When an In atom (with a share of the trapped electrons; neighbours O at 2.13, 2.14, 2.21 and 2.24 Å; nearest metal In at 2.81 Å; 1.72 Å from the defect) at an O vacancy (charge 0; the missing O was bonded to 2 In and 1 Ga; nearest metals In at 1.7 Å, In at 1.8 Å, Ga at 2.2 Å, Ga at 2.9 Å and In at 3.4 Å) in low-density amorphous InGaZnO4 (5.24 g/cm³) is calculated with LAK ΔSCF on r2SCAN geometries (remark: not checked against measurements; a learned potential made the glass), the core-electron binding energy shift ΔCEBE of In 3d from the In mean in the defect-free film is -0.68 eV.